Calculations on WNiAl (Cmmm) with HISS+SOC yield a density of states within about 0.2 eV of the Fermi energy of 0.347 states/eV per atom.
Calculations on the (100) La3Cu surface (No. 62) (film 7.0 angstroms in thickness) with PBEsol yield a density of states within about 0.2 eV of the Fermi energy of 1.316 states/eV per atom.
With HSE06, we obtain for the (100) Co2PtNi8 surface (No. 12) (film 6.1 angstroms in thickness) (remark: doubtful: the cells may be in different spin or electronic states, so their differences needn't come from the stated change) a density of states within about 0.2 eV of the Fermi energy of 0.209 states/eV per atom, a DOS spin polarization near EF of -22.18 % and a highest spin magnetic moment among all atomic sites of 2.103 μB.
Calculations on the (010) VMo3 surface (No. 71) (film 10.9 angstroms in thickness) with LDA yield a density of states within about 0.2 eV of the Fermi energy of 0.819 states/eV per atom.
Calculations on the (101) La2Ni2Ag surface (No. 127) (film 8.5 angstroms in thickness) with PBEsol (remark: doubtful) yield a density of states within about 0.2 eV of the Fermi energy of 0.871 states/eV per atom.
With GAM, we obtain for the (0001) NiSe surface (No. 176) (film 5.6 angstroms in thickness) a density of states within about 0.2 eV of the Fermi energy of 1.147 states/eV per atom.
Calculations on the (100) YCo2AlC surface (No. 63) (film 5.7 angstroms in thickness) with r2SCAN+rVV10 yield a density of states within about 0.2 eV of the Fermi energy of 0.711 states/eV per atom.
With r2SCAN, we obtain for CeTiGe (No. 129) a density of states within about 0.2 eV of the Fermi energy of 1.154 states/eV per atom, a DOS spin polarization near EF of 42.88 % and a highest spin magnetic moment among all atomic sites of 0.972 μB.
With PBEsol, we obtain for the (001) WCr2 surface (No. 139) (film 13.2 angstroms in thickness) a density of states within about 0.2 eV of the Fermi energy of 0.830 states/eV per atom, a DOS spin polarization near EF of 11.30 % and a highest spin magnetic moment among all atomic sites of 2.029 μB.
With r2SCAN, we obtain for the (10-10) LaRhGa surface (No. 189) (film 6.1 angstroms in thickness) a density of states within about 0.2 eV of the Fermi energy of 0.649 states/eV per atom.
With HSE06, we obtain for a (100)-cut slab of CaCuAl (slab thickness of about 14 Å, indexed in the ordered cell, Cu atoms nearest the surface replaced with Ag) a density of states within about 0.2 eV of the Fermi energy of 0.357 states/eV per atom.
Calculations on the (110) Hf3Zr6N surface (No. 36) (film 8.3 angstroms in thickness) with HSE06 yield a density of states within about 0.2 eV of the Fermi energy of 0.679 states/eV per atom.
With LDA, we obtain for the (110) surface of Co2NiAl3 (P4/mmm) (8.0 Å film) a density of states within about 0.2 eV of the Fermi energy of 0.633 states/eV per atom.
With HSE06, we obtain for the (001) surface of Ta10Nb (C2/m) (21.3 Å film) a density of states within about 0.2 eV of the Fermi energy of 0.989 states/eV per atom.
Calculations on the (001) Ca8Mg2Rh surface (No. 12) (film 13.4 angstroms in thickness) with LDA yield a density of states within about 0.2 eV of the Fermi energy of 0.887 states/eV per atom.
With HSE12s, we obtain for Ta4NbC5 (No. 87) a density of states within about 0.2 eV of the Fermi energy of 0.268 states/eV per atom.
With PBEsol, we obtain for the (110) Au5CuBi4 surface (No. 79) (film 12.1 angstroms in thickness) a density of states within about 0.2 eV of the Fermi energy of 0.496 states/eV per atom.
With PBEsol, we obtain for the (001) surface of Mg6Pt5Ag (P2/m) (20.5 Å film) a density of states within about 0.2 eV of the Fermi energy of 0.276 states/eV per atom.
With r2SCAN, we obtain for the (10-10) Mn2AlO6 surface (No. 162) (film 8.1 angstroms in thickness) a density of states within about 0.2 eV of the Fermi energy of 0.244 states/eV per atom, a DOS spin polarization near EF of 100 % and a highest spin magnetic moment among all atomic sites of 2.506 μB.
Calculations on the (110) TaNb3Ti2C6 surface (No. 12) (film 8.9 angstroms in thickness) with r2SCAN yield a density of states within about 0.2 eV of the Fermi energy of 0.284 states/eV per atom.
With rev-vdW-DF2, we obtain for the (110) surface of HfNi8 (I4/mmm) (10.7 Å film) a density of states within about 0.2 eV of the Fermi energy of 1.503 states/eV per atom, a DOS spin polarization near EF of -46.86 % and a highest spin magnetic moment among all atomic sites of 0.364 μB.
With optB86b-vdW, we obtain for the (100) HfZrBi surface (No. 107) (film 11.2 angstroms in thickness) a density of states within about 0.2 eV of the Fermi energy of 1.008 states/eV per atom.
Calculations on the (10-10) surface of InTeS2 (R-3m) (10.9 Å film) with r2SCAN yield a density of states within about 0.2 eV of the Fermi energy of 0.158 states/eV per atom.
Calculations on Co2PtTe6 (No. 162) with HSE03 yield a density of states within about 0.2 eV of the Fermi energy of 0.344 states/eV per atom.